First-principles data

With DFT (PBEsol), we obtain for a substitutional niobium impurity at the magnesium site in B1 magnesium oxide (neutral charge state, spin magnetic moment 3 μ<sub>B</sub>) a shortest Nb–O distance around Nb (×6) of 2.20 Å and a Nb–O stretching force constant for the 6 nearest O neighbors of 7.2 eV/Å².
With HSE06 on r²SCAN geometries, we obtain for a Zn atom (neighbours O at 1.94, 1.98, 1.99 and 2.14 Å; nearest metal Zn at 2.78 Å; 3.58 Å from the defect) at an O vacancy (charge +2; the missing O was bonded to 1 In, 1 Ga and 2 Zn; nearest metals Ga at 1.9 Å, In at 2.4 Å, Zn at 2.4 Å, Zn at 2.9 Å and Zn at 3.0 Å) in amorphous phase of In-Ga-Zn-O with 3:1:2 cation stoichiometry (remark: such values missed their lab check; a learned potential made the glass; includes a lasting rearrangement of the glass; the sign means little, as η is near 1) a ⁶⁷Zn quadrupolar coupling constant C_Q of 24.3 MHz and an EFG tensor asymmetry of 0.98.
With r²SCAN+rVV10, we obtain for the reaction Al-O + CH3OH → Al-OCH3 + H-O of one molecule with one Al-O bond in vitreous Al<sub>2</sub>O<sub>3</sub> (local geometry of one bond selected for a low transition state: length 2.08 Å, Al–O–Al angles involving it 88° and 125°, 5 O nearest neighbours at the attacked Al, 3 Al at the leaving O) (remark: a learned potential made the glass; other bonds change too; rough, as the saddle's unstable mode wasn't resolved; the attacked bond doesn't fully break; a higher saddle may lie on the way) a ZPE correction to the TS energy (relative to the gas-phase molecule and the empty glass) of 0.06 eV.
Calculations on the etch step (*O)2Si(OH)2 + H2O(g) → (*O)Si(OH)3 + *OH (H2O breaking the Si-O back bond, with a neighbouring group of the surface as the proton's relay) on α-quartz SiO<sub>2</sub>(0001) with a silanol number of 9.7 OH/nm² (all geminal) (1.44 nm² slab model) with transition-state theory on r²SCAN+rVV10 (remark: this method missed its lab check on barriers; a higher saddle may lie on the way) yield a log10 reaction rate (s⁻¹ per free site, from gas, 1 Torr, 25 °C) of -21.2, a log10 reaction rate (s⁻¹ per free site, from gas, 1 Torr, 250 °C) of -11.6, a log10 reaction rate (s⁻¹ per free site, from gas, 1 Torr, 600 °C) of -6.4, a log base 10 of the per-second reaction rate constant of the adsorbed species at 25 °C of -19.3, a log base 10 of the per-second reaction rate constant of the adsorbed species at 250 °C of -6.1 and a log base 10 of the per-second reaction rate constant of the adsorbed species at 600 °C of 0.9.
With r²SCAN+rVV10, we obtain for one Cu atom on free-standing monolayer 1H-MoS2 with a vacancy of one Mo and all its six S neighbours (where it lands, in a periodic sheet of 74 atoms) an E<sub>HOMO</sub> − E<sub>vac</sub> (atom side) of -5.85 eV and a lowest unoccupied level relative to vacuum on the atom side of -5.54 eV.
Calculations on the intermediate in the aqueous cleavage of the Ge-Si bond of GeH3-SiH3 (a cluster model of SiGe) by OH⁻ (3 further explicit waters, etchant at 1 mol/L, direct path with no adduct; at this point: with the bond broken and a new group on the center) with B3LYP-D4/C-PCM yield a length of the Ge–Si bond to the leaving group of 4.490 Å, a new Ge–O bond length of 1.824 Å and an angle of the new bond relative to the bond to the leaving group of 39 degrees.
Calculations on a single Ag-for-Al substitution in the surface plane of NiAl(110) with mixed Al/Ni termination with rev-vdW-DF2 (remark: this method missed its lab check on pure metals) yield an E<sub>sub</sub> (Ag replacing Al, solid Ag and Al as references) of 1.29 eV and an E<sub>segr</sub> from a like site at 4.2 Å depth to this site (negative if exothermic) of -0.35 eV.
Calculations on RuO4 adsorbed on TiN(111) covered by a complete O layer continuing the N sublattice, with H on one third of the O atoms (0.93 nm² surface unit cell, gas-phase pressure of 10 Pa) with transition-state theory on rev-vdW-DF2//r²SCAN+rVV10 (remark: not checked against measurements; includes a rearrangement of the surface) yield a log₁₀ of the equilibrium fractional surface coverage of the undissociated molecule at 250 °C, reactions excluded of 0.0.
With r²SCAN+rVV10, we obtain for the reaction H(g) + H* → H2(g) (abstraction by a radical) at a surface Si atom on H-covered 4H-SiC(0001) (lateral cell area of 0.98 nm²) (remark: this method missed its lab check on barriers; no saddle was found) an energy barrier measured from the start of the path of 0.00 eV and an overall reaction barrier, maximum energy rise from any state to a subsequent state, including product desorption of 0.03 eV.
With ωB97M-V//PBE0-D3(BJ), we obtain for the gas-phase reaction GeMe3(NMe2) → GeHMe3 + MeN=CH2 (remark: not checked against measurements) a ΔH<sub>rxn</sub> at 298 K of 104.6 kJ mol⁻¹, a Gibbs free energy change of the reaction at 298 K and 1 bar of 56 kJ mol⁻¹, a Gibbs free energy change of the reaction at 500 K and 1 bar of 22 kJ mol⁻¹ and a Gibbs free energy change of the reaction at 700 K and 1 bar of -11 kJ mol⁻¹.
Calculations on ZrNi<sub>4</sub>Zn in F-43m, cubic (r2SCAN-relaxed structure) with r²SCAN + Boltzmann transport with a constant relaxation time (remark: this method missed its lab check on Hall coefficients for a constant mean free path) yield a 295 K ordinary Hall coeff. (low field, − for electrons, + for holes) of 3.49 ×10⁻¹⁰ m³/C.
With HSE06 at r²SCAN's lattice, we obtain for C on O's site next to a vacancy of O in bixbyite In2O3 in Ia-3 (charge 0, C1 symmetry) (remark: the defect has a further local mode, which wasn't calculated) a mean C–In distance (defect C to 3 In neighbours) of 2.123 Å.
Calculations on ligand dissociation Ir(C<sub>2</sub>H<sub>4</sub>)<sub>2</sub>(acac)* → acac* + Ir(C<sub>2</sub>H<sub>4</sub>)<sub>2</sub>* on the (111) facet of Ir (acac: acetylacetonate) with optB88-vdW//rev-vdW-DF2 (remark: the same calculation in rev-vdW-DF2 missed its lab check; it probably has a faster way to split; DFT didn't follow the whole path) yield a reaction barrier measured from the adsorbed reactant of 0.46 eV and an E<sub>TS</sub> relative to the gas-phase reactant of -2.02 eV.
Calculations on an In atom (neighbours O at 2.05, 2.10, 2.11, 2.11 and 2.18 Å; nearest metal In at 3.20 Å; 2.25 Å from the defect) at an O vacancy (charge +2; the missing O was bonded to 1 In and 2 Ga; nearest metals Ga at 2.0 Å, Ga at 2.1 Å, In at 2.2 Å, Ga at 3.2 Å and In at 3.2 Å) in amorphous In-Ga-O with In:Ga = 3:1 with LAK on r²SCAN geometries (remark: such values missed their lab check, which had only other elements; a learned potential made the glass) yield a QCC C_Q for In-115 of 180 MHz and an EFG tensor asymmetry of 0.44.
Calculations on the gas-phase dissociative ionization e⁻ + Ta(OH)3 → Ta(OH)2 + OH⁺ + 2 e⁻ with B2GP-PLYP-D3(BJ)//ωB97X-D3(BJ) (remark: not checked against measurements; a ground state's spin is unsure; spin-contaminated) yield a 0 K thermochemical limit for the reaction of 18.27 eV.
Calculations on CH<sub>3</sub>CHCHCCH on Al/Ir-terminated IrAl(110) with rev-vdW-DF2 (remark: this method missed its lab check on binding energies) yield a Gibbs adsorption energy within the harmonic approximation at 200 °C and 10 Pa of -1.31 eV, a Gibbs adsorption energy within the harmonic approximation at 300 °C and 10 Pa of -0.99 eV and a Gibbs adsorption energy within the harmonic approximation at 400 °C and 10 Pa of -0.68 eV.
Calculations on the reaction Cu(P(CH3)3)(acac)* + H* → Cu(P(CH3)3)* + Hacac* on Cu(111) (Hacac: acetylacetone (enol), acac: acetylacetonate) with rev-vdW-DF2 (remark: this method puts whole depositions too far uphill) yield a ΔE<sub>rxn</sub> (species adsorbed separately) of 0.24 eV.
With r²SCAN with HSE06 band edges, we obtain for a substitutional niobium impurity at the hafnium site in m-hafnia (remark: less sure for a partly filled d or f shell; the host's gap may be too narrow; this method missed its lab check) a (0/+1) level relative to the valence band maximum of 3.78 eV, a (0/+1) level's depth below the conduction band minimum of 1.90 eV, a (-1/0) level relative to the valence band maximum of 4.39 eV and a (-1/0) level's depth below the conduction band minimum of 1.29 eV.
Calculations on a free pair of neutral neon and tantalum atoms (lowest-energy state found, zero impact parameter, as a function of c.m. collision energy) with scalar-relativistic LDA (remark: not checked against measurements; lacks spin-orbit coupling, which matters here) yield a r<sub>min</sub>(E = 1 eV) of 1.915 Å, a r<sub>min</sub>(E = 3 eV) of 1.692 Å, a r<sub>min</sub>(E = 10 eV) of 1.439 Å, a r<sub>min</sub>(E = 30 eV) of 1.201 Å, a r<sub>min</sub>(E = 100 eV) of 0.934 Å and a r<sub>min</sub>(E = 300 eV) of 0.713 Å.
Calculations on the reaction SiBr2N(CH3)2* → SiBrN(CH3)2* + Br* on Si-terminated ZrSi2(021) (axes c < a < b) with rev-vdW-DF2 (remark: this method missed its lab check; no saddle, as the path falls straight to the products) yield a forward barrier on the proposed reaction coordinate, measured from the adsorbed reactant of 0.01 eV.
Calculations on dissociative ionization of gaseous ZrOCl<sub>2</sub> into ZrCl<sub>2</sub> + O⁺ + 2 e⁻ by electron impact with PBE0-D3(BJ)//ωB97X-D3(BJ) (remark: not checked against measurements) yield a 0 K thermochemical limit for the reaction of 21.20 eV.
With BEEF-vdW + harmonic transition-state theory on rescaled rev-vdW-DF2 geometries and vibrations, we obtain for outward diffusion of N at the Al-terminated θ-CuAl2(001) surface (1.4 N atoms/nm², from its most stable site 2.15 to 5 Å deep to that up to 2.15 Å deep) (remark: not checked against measurements) a log10 k (k in s⁻¹) at 200 °C of 1.0, a log10 k (k in s⁻¹) at 300 °C of 3.1 and a log10 k (k in s⁻¹) at 400 °C of 4.6.
With CCSD(T)//ωB97X-D3(BJ), we obtain for the gas-phase dissociative ionization e⁻ + SiFCl2I → SiCl2I + F⁺ + 2 e⁻ (remark: not checked against measurements) a 0 K thermochemical limit for the reaction of 23.82 eV.
Calculations on a free pair of neutral nickel and hafnium atoms (lowest state found, E<sub>int</sub>/V<sub>nn</sub>, with V<sub>nn</sub> the nuclear repulsion energy) with scalar-relativistic r²SCAN (remark: not checked against measurements; lacks spin-orbit coupling, which matters here) yield a screening function φ(1 Å) of 0.00443, a screening function φ(1.1 Å) of 0.00287, a screening function φ(1.2 Å) of 0.00182, a screening function φ(1.3 Å) of 0.00112, a screening function φ(1.4 Å) of 0.000654 and a screening function φ(1.5 Å) of 0.000340.
With PBE0-D3(BJ)//ωB97X-D3(BJ), we obtain for fragmentation of a free LiF molecule into Li⁺ + F⁻ by inelastic electron scattering (remark: not checked against measurements) a 0 K thermochemical limit for the reaction of 7.96 eV.
With DFT (r2SCAN), we obtain for an O atom (bonded to 4 In; 3.86 Å from the defect) at interstitial H (charge -1; as a hydroxyl; nearest metals Zn at 2.4 Å, Zn at 2.5 Å, In at 2.7 Å, Zn at 2.9 Å and Zn at 3.3 Å) in amorphous In-Ga-Zn oxide (In:Ga:Zn = 5:1:6) (remark: not checked against measurements; a learned potential made the glass; it may ionize in a larger cell; metals trap two of the electrons, and in HSE06 such forms are almost never as stable as charge +1; without the cell's charged background, about 0.2 eV higher per unit of positive charge; with the core hole its sign may differ) an initial-state O 1s binding energy relative to the average for oxygen in the defect-free film of 0.23 eV and an initial-state contribution to the O 1s binding energy shift, referenced to the same atom with no defect present of -0.42 eV.
Calculations on Co<sub>2</sub>Al<sub>5</sub> in P6<sub>3</sub>/mmc, hexagonal with r²SCAN+rVV10//rev-vdW-DF2 yield a formation energy from the elements of -0.41 eV atom⁻¹. In the lab, it shows a formation enthalpy of -70 kcal/mol (298 K).
Calculations on Al at the Σ11 (113)[1-10] symmetric tilt grain boundary in fcc Rh (substituting for Rh, 1.19 solute atoms per nm²) with LAK + Landauer transport (remark: the same calculation in r2SCAN missed its lab check on pure metals' clean boundaries; may not be converged) yield an added area-specific resistance vs. the undoped boundary of 0.051 fΩ m², a RA product of 0.237 fΩ m², a mean electron reflection probability of 36.0 % and a Landauer conductance per unit cross-sectional area of 1.522 ×10¹⁵ S/m².
With DFT (r2SCAN), we obtain for an O atom (bonded to 2 In, 1 Ga and 1 Zn; 2.57 Å from the defect) at an O vacancy holding two H (charge +2; as one H on metal and a hydroxyl; the missing O was bonded to 3 In and 1 Zn; nearest metals Zn at 1.7 Å, In at 2.2 Å, In at 2.3 Å, In at 2.5 Å and Zn at 3.0 Å) in amorphous InGaZnO4 (remark: such values missed their lab check; a learned potential made the glass) a NQCC C_Q for ¹⁷O of 3.81 MHz and an EFG tensor asymmetry of 0.53.
Calculations on a vacancy of P in zinc-blende InP in F-43m (net spin 1 μB at charge 0 and 0 μB at charge -1) with DFT (r2SCAN) (remark: one charge is never the lowest (negative U)) yield a ΔQ in the one-dimensional configuration coordinate diagram (0/-1) of 5.48 amu^½ Å and a peak atomic displacement for the 0/-1 charge-state pair of 0.22 Å.
With ωB97M-V//ωB97X-D3(BJ), we obtain for the gas-phase dissociation Pt(CO)2(PH3)⁺ → Pt(CO)(PH3)⁺ + CO (remark: not checked against measurements) a ΔE of dissociation at 0 K of 1.06 eV.
Calculations on the gas-phase reaction Al(acac)(CH3)2 → Al(CH3C(O)CHC(CH2)O)(CH3) + CH4 (acac: acetylacetonate) with r²SCAN-D4//PBE0-D3(BJ) (remark: the same calculation in ωB97M-V missed its lab check) yield a Δ<sub>r</sub>H(298 K) of 104.7 kJ mol⁻¹.